{"compound": "IrH(PF3)4 + 1,3-CHD thermal ALD of Ir on an Ir(111) substrate", "system": "doses: 10 Pa for 2 s then 100 Pa for 10 s, with 5 s purges, chd: 1,3-cyclohexadiene", "method": "a mean-field microkinetic model on r2SCAN+rVV10//rev-vdW-DF2 (worse than guessing on published processes)", "remark": "this model missed its lab check; unlimited, CVD-like growth from an endless supply of gas, with solid C favoured", "net Ir growth per cycle (200 °C) [atoms/nm²]": 0.35, "net Ir growth per cycle (300 °C) [atoms/nm²]": 0.25}